DFT results

ordered Mg3In0.5Al0.5 in P4/mmm, No. 123, Cd replacing Mg (Cd(Mg)) (next to 4 In and 8 Mg), 1 in 24 by r²SCAN -> density of states within about 0.4 eV of the Fermi energy 0.390 states/eV per atom
SnZrBr6 in C2/m by MACE-MPA-0+D3(BJ) (machine-learned potential) -> E_form -1.44 eV/atom
RhCo2Ni in P3m1, (11-20) surface, 5.1 Å film by HSE -> work function φ 4.23 eV
ScRu2Ge2 in I4/mmm, No. 139 by HSE03 -> density of states within about 0.4 eV of the Fermi energy 0.409 states/eV per atom
CoNi3 in P-6m2, No. 187, (11-20) surface plane, 4.9 Å film by GGA-PBEsol -> surface energy 2.82 J m-2
LaY3In2, (110) film, about 9 Å thick ({10-10} on the underlying hexagonal axes) by GGA-PBEsol -> density of states within about 0.2 eV of the Fermi energy 1.051 states/eV per atom
Ca2PtAu in P21/m, No. 11, (110) surface plane, 10.2 Å film by GGA-PBEsol -> density of states within about 0.2 eV of the Fermi energy 0.381 states/eV per atom
Sn3Ge2Si2 in P1, No. 1, Al replacing Si (Al(Si)) (next to 3 Ge and 1 Si), 1 in 8 by GGA-PBEsol -> ΔE_sub -0.10 eV